Calculated properties

a single interstitial Fe atom in a-Al2O3 (charge +3, mean over cells' lowest sites) was studied in DFT (r2SCAN) (remark: a learned potential made the glass), where its QTAIM charge of Fe equals 1.82 e and its total spin magnetic moment equals 5 μB.